## Fe3Sn [Fm-3m], As-on-Sn substitution (As_Sn), sublattice concentration 1/8
GGA-PBEsol results
unit-cell parameter a: 5.884 angstrom
doped-site bond distance d_avg, averaged over the 8 nearest neighbours: 2.396 angstrom
relative change in volume per atom: -1.561 %

## PdPtSTe [Pmm2], Sb substituting for Te, 12.5% Sb
GGA-PBEsol results
unit-cell parameter a: 3.569 angstrom
cell parameter along the b axis: 3.707 angstrom
lattice constant c: 6.588 angstrom
doped-site bond distance d_avg, averaged over the 4 nearest neighbours: 2.533 angstrom
relative change in volume per atom: -1.274 %

## M'-type YTaO4, Hf-on-Y substitution (Hf_Y), 25% Hf doping
GGA-PBEsol results
unit-cell parameter a: 5.057 angstrom
cell parameter along the b axis: 5.345 angstrom
lattice constant c: 5.247 angstrom
doped-site bond distance d_avg, averaged over the 8 nearest neighbours: 2.197 angstrom

## SiSn [R-3m]
GGA-PBEsol results
unit-cell parameter a: 4.173 angstrom
lattice constant c: 21.22 angstrom
ρ_calc: 4.571 g cm⁻³
nearest-neighbor distance averaged over all atoms: 2.538 angstrom
closest contact distance among atoms other than hydrogen: 2.490 angstrom

## CoSbS [P213]
r2SCAN meta-GGA results
unit-cell parameter a: 5.826 angstrom
experiment: a = 5.844 Å (ullmannite type, 298 K, high-pressure modification)

## delta-AuSn [P63/mmc], Al-on-Sn substitution (Al_Sn), 25% Al doping
GGA-PBEsol results
unit-cell parameter a: 4.214 angstrom
lattice constant c: 5.559 angstrom
doped-site bond distance d_avg, averaged over the 6 nearest neighbours: 2.768 angstrom
relative change in volume per atom: -5.201 %

## MoTaS2Se2 [P-6m2]
PBE+D3(BJ) results
unit-cell parameter a: 3.289 angstrom
lattice constant c: 12.31 angstrom

## ScInN2 [P4/mmm]
GGA-PBEsol results
unit-cell parameter a: 3.214 angstrom
lattice constant c: 4.597 angstrom

## Cr2CoNiSb2 [R3m]
GGA-PBEsol results
unit-cell parameter a: 4.071 angstrom
lattice constant c: 19.99 angstrom

## WS2, Mo substituting for W in a sheet, 1 in 12
GGA-PBE results
unit-cell parameter a: 3.187 angstrom
thickness d from the bottommost to the topmost atom: 3.143 angstrom
doped-site bond distance d_avg, averaged over the 6 nearest neighbours: 2.420 angstrom
change in the in-plane area per atom: 0.005 %

## SnPtS2Se2 [Pm]
r²SCAN+rVV10 results
unit-cell parameter a: 5.689 angstrom
cell parameter along the b axis: 3.698 angstrom
lattice constant c: 6.368 angstrom
ρ_calc: 6.642 g cm⁻³
nearest-neighbor distance averaged over all atoms: 2.476 angstrom
β (conventional cell): 91.04 degrees

## NaCl-type SrS
GGA-PBEsol results
unit-cell parameter a: 5.977 angstrom
experiment: a = 6.019 Å